Simulation summary

3R beta-CuCNS (space group R3m), Mn substituting for Cu, 1 in 8
functional: DFT (r2SCAN)
total spin magnetic moment of the cell: 4 μB
largest local magnetic moment (spin contribution): 3.698 μB

Mg2In3 (space group R-3m), (0001) surface, 12.2 Å film
functional: DFT (r2SCAN)
density of states within about 0.2 eV of the Fermi energy: 0.515 states/eV per atom

trigonal Zr8Ge2C3N3 (space group P-3m1, no. 164), neutral carbon antisite on the nitrogen site (site 2 of 2), 48-atom cell, from the pure elements
functional: r2SCAN+SOC
remark: doubtful: it includes the strain energy of another functional's geometry
formation energy E_f: 1.20 eV

monoclinic FeZn5Hg3Se9 (space group Cm, no. 8), close pair
functional: DFT (r2SCAN)
minimum distance between the two iron atoms: 3.965 Å

triclinic SnRbCl2I (space group P-1, no. 2), (110) surface, 13.8 Å film
functional: DFT (r2SCAN)
electron affinity: 3.04 eV

NiSn2F6, two-dimensional crystal
functional: PBEsol+DMFT
maximum PM-phase persistent d-shell moment: 1.933 μB
largest instantaneous d-electron local moment: 1.950 μB

HfZr2TaN4 (space group P3m1), neutral Hf vacancy, 32-atom cell
functional: DFT (PBEsol)
density of states within about 0.4 eV of the Fermi energy: 0.243 states/eV per atom

BaRuIrGe2 (space group I-4m2)
functional: DFT (PBEsol)
density of states within about 0.4 eV of the Fermi energy: 0.399 states/eV per atom

Y3Ru2Au (space group P4/mmm)
functional: SevenNet-l3i5 (machine-learned potential)
E_form: -0.52 eV per atom

tetragonal Mo3WNb (space group I4mm, no. 107), (110) surface, 4.5 Å film
functional: DFT (PBEsol)
specific surface energy: 3.04 J/m²

rhombohedral vanadium ditelluride (space group R3m, no. 160), two-dimensional crystal, 4 layers
functional: vdW-DF2
density of states within about 0.2 eV of the Fermi energy: 0.331 states/eV per atom
electron spin polarization in an energy window around EF: -50.58 %
largest local magnetic moment (spin contribution): 0.961 μB

C15 Co2Ti (space group Fd-3m, no. 227), lanthanum on the titanium site, 1 in 8
functional: DFT (r2SCAN)
lattice parameter along the a axis: 6.674 Å
average nearest-neighbor distance at the 16-coordinate dopant site: 2.929 Å
relative variation of the volume per atom: 4.444 %